| Crystal | Symmetry | System | Theory | Remark | Result |
|---|---|---|---|---|---|
| wurtzite GaN | P63mc | B on Ga's site next to interstitial Be, charge +1, spin 1/2, about Cs symmetry, nucleus: B with 3 N at 1.51 to 1.65 Å and 1 Be at 1.89 Å, part of the defect and with the most spin | r2SCAN on HSE06 geometries | this charge is never the stable one; in a test radical the isotropic part was over 25% off the all-electron value | isotropic component of the boron-11 hyperfine interaction 275 MHz; dipolar hyperfine coupling T of ¹¹B (A∥ = a_iso + 2T) 34.1 MHz |
| cubic boron nitride | - | V_B-O_N, charge -1, spin 1/2, about Cs symmetry, nucleus: B with 4 N at 1.51 to 1.59 Å, 1.51 Å from the atom with the most spin | PBEsol on HSE06 geometries | - | isotropic component of the boron-11 hyperfine interaction -11.0 MHz; dipolar hyperfine coupling T of ¹¹B (A∥ = a_iso + 2T) 1.82 MHz; ¹¹B nuclear quadrupole coupling eQV_zz/h 0.51 MHz; N↑ − N↓ in the atom's Voronoi cell -0.002 electrons |
| MgO (magnesium oxide) | Fm-3m | Ti_Mg-B_Mg, charge 0, spin 3/2, about C1 symmetry, nucleus: B with 3 O at 1.51 to 1.54 Å and 3 Mg at 2.51 to 2.54 Å, part of the defect, 3.03 Å from the atom with the most spin | DD-PBE0 on HSE06 geometries | a state with opposed spins is lower; the ground state is unsure | isotropic component of the boron-11 hyperfine interaction 227 MHz; dipolar hyperfine coupling T of ¹¹B (A∥ = a_iso + 2T) 12.7 MHz; ¹¹B nuclear quadrupole coupling eQV_zz/h -1.58 MHz; N↑ − N↓ in the atom's Voronoi cell 0.682 electrons |
| zinc-blende InP | F-43m | B on In's site next to interstitial H, charge 0, spin 1/2, about C3v symmetry, nucleus: B with 1 H at 1.27 Å and 3 P at 2.04 Å, part of the defect, 3.21 Å from the atom with the most spin | PBEsol on HSE06 geometries | this charge is never the stable one | isotropic component of the boron-11 hyperfine interaction 88.2 MHz; dipolar hyperfine coupling T of ¹¹B (A∥ = a_iso + 2T) 12.9 MHz; ¹¹B nuclear quadrupole coupling eQV_zz/h -0.85 MHz; N↑ − N↓ in the atom's Voronoi cell 0.125 electrons |
| zincblende gallium arsenide | - | H_i-B_Ga, charge 0, spin 1/2, about C3v symmetry, nucleus: B with 1 H at 1.23 Å and 3 As at 2.12 Å, part of the defect, 3.25 Å from the atom with the most spin | HSE06 | in a test radical the isotropic part was over 25% off the all-electron value | isotropic component of the boron-11 hyperfine interaction 98.6 MHz; dipolar hyperfine coupling T of ¹¹B (A∥ = a_iso + 2T) 11.5 MHz |
| β-Si3N4 | P63/m | B on Si's site next to Mg on Si's site, charge -2, spin 1/2, about Cs symmetry, nucleus: B with 4 N at 1.56 to 1.63 Å, part of the defect, 1.56 Å from the atom with the most spin | r2SCAN on HSE06 geometries | in a test radical the isotropic part was over 25% off the all-electron value | isotropic component of the boron-11 hyperfine interaction -24.5 MHz; dipolar hyperfine coupling T of ¹¹B (A∥ = a_iso + 2T) 2.31 MHz |